First-principles data

amorphous In-Ga-Zn oxide (In:Ga:Zn = 5:1:3), O atom (neighbours Zn at 1.84 Å (which has 3 O), Zn at 2.01 Å (5 O), In at 2.18 Å (6 O), In at 2.22 Å (6 O); 3.13 Å from the defect) at an O vacancy (charge +2; the missing O was bonded to 1 Ga and 2 Zn; nearest metals Zn at 2.4 Å, Zn at 2.5 Å, Ga at 2.7 Å, In at 2.9 Å and Ga at 3.4 Å), 1 eV broadening, energy scale calibrated to ZnO's measured peak by r2SCAN with half a core hole (remark: not checked against measurements; a learned potential made the glass) → σ_peak (O K-edge absorption, 1st of 3 peaks) 0.78 Mb, O K-edge absorption cross section at the 2nd of 3 peaks 1.08 Mb, oxygen K-edge X-ray absorption cross section at peak 3 of 3 0.90 Mb
non-crystalline SiO₂, reaction Si-O + HBr → Si-Br + H-O of one molecule with one Si-O bond, scissile bond of 1.62 Å chosen to give a low-energy product, attacked Si center 4-fold coordinated by O, departing O 2-fold by Si with a bond angle of 143° by PBE0-D3(BJ) on r2SCAN+rVV10 geometries (remark: not checked against measurements; a learned potential made the glass) → encounter complex energy relative to the infinitely separated molecule and glass -0.33 eV
Si0.5Ge0.5(100)-(2×1), with one H on each dimer atom, reaction Si-H* + Hf(NEtMe)4 → Si-Hf(NEtMe)3* + HNEtMe (ligand exchange on a hydrogen-ended surface), 1.22 nm² cell by rev-vdW-DF2//r2SCAN+rVV10 (remark: not checked against measurements; one random arrangement of the alloy) → adsorption energy before reaction (negative if bound) -0.81 eV, E(separated products) − E(separated reactants) -0.14 eV, reaction energy at the most stable site found, from separated reactants to separated products -0.29 eV, reaction energy ΔE, separated reactants → adsorbed products (before desorption) -0.48 eV, desorption energy of the gaseous product 0.34 eV
2×1-reconstructed clean Ge(001) surface at −1.5% biaxial in-plane strain, reaction SiH2Cl2(g) → SiHCl2* + H* (dissociative adsorption) at the two atoms of one dimer (bare Ge and bare Ge), surface supercell of 2.48 nm² by HSE06-D3(BJ)//r2SCAN+rVV10 (remark: r2SCAN+rVV10 missed its lab check on barriers) → activation barrier from the adsorbed state 0.61 eV, transition state energy with respect to the isolated reactants 0.02 eV, reverse barrier 1.83 eV, overall activation energy, largest rise from any state to a later one 0.61 eV